Calculated properties

1. InGaZnO$_{4}$ (amorphous, low density, 5.53 g/cm³), O atom (bonded to 1 Ga and 2 Zn; 2.29 Å from the defect) at interstitial H (charge +1; as a hydroxyl; nearest metals Zn at 2.3 Å, Ga at 2.4 Å, Zn at 2.8 Å, Zn at 2.9 Å and Zn at 3.1 Å): r2SCAN meta-GGA (remark: not checked against measurements; a learned potential made the glass; without the cell's charged background, about 0.2 eV higher per unit of positive charge; with the core hole its sign may differ) ΔE$_{B}$(O 1s, initial state) with respect to the pristine-film O average -0.04 eV, initial-state ΔBE(O 1s) vs. the same atom without the defect 0.25 eV